r2SCAN+rVV10 gives Tl3La2PuTe6 (space group C2/m) an effective mass of electrons of 41.00 mₑ.
DFT (r2SCAN) predicts that Na2AgPdF6 (space group P1) has an effective mass of electrons of 2.40 mₑ.
DFT (r2SCAN) gives Na2AmAtO6 (space group R-3) an effective mass of electrons of 1.90 mₑ.
r2SCAN+rVV10 predicts that CuAl(SO4)2Cl·14H2O (space group P-1) has an effective mass of electrons of 12.00 mₑ.
r2SCAN+rVV10 predicts that C5H5BClNO2 (space group P21/c) has an effective mass of electrons of 4.70 mₑ.
DFT (r2SCAN) predicts that monoclinic Al$_{3}$O$_{4}$F (space group Cc, no. 9) has an effective mass of electrons of 0.42 mₑ.
DFT (r2SCAN) gives tetragonal NaAg$_{2}$AsO$_{4}$ (space group I-42m, no. 121) an effective mass of electrons of 0.34 mₑ.
DFT (r2SCAN) predicts that La2CrO6 (space group C2/c) has an effective mass of electrons of 11.00 mₑ.
DFT (r2SCAN) predicts that monoclinic Ba$_{3}$LaAl$_{2}$O$_{8}$ (space group P2/c, no. 13) has an effective mass of electrons of 8.60 mₑ.
DFT (r2SCAN) gives rhombohedral Sr$_{3}$U$_{4}$N$_{9}$ (space group R3, no. 146) an effective mass of electrons of 13.00 mₑ.
r2SCAN+U predicts that monoclinic La$_{4}$Ti$_{5}$Si$_{4}$O$_{22}$ (space group C2/m, no. 12) has an effective mass of electrons of 2.00 mₑ.
r2SCAN+U predicts that trigonal CsTlUCl$_{6}$ (space group P-31c, no. 163) has an effective mass of electrons of 27.00 mₑ.
r2SCAN+rVV10 gives orthorhombic RbPtPaSe$_{3}$ (space group Cmcm, no. 63) an effective mass of electrons of 12.00 mₑ.
r2SCAN+rVV10 gives TaPNCl7 (space group P21/c) an effective mass of electrons of 25.00 mₑ.
r2SCAN+U gives monoclinic Li$_{2}$CrV$_{3}$O$_{8}$ (space group C2/c, no. 15) an effective mass of electrons of 2.70 mₑ.
DFT (r2SCAN) predicts that BiInGeO5 (space group C2/c) has an effective mass of electrons of 1.10 mₑ.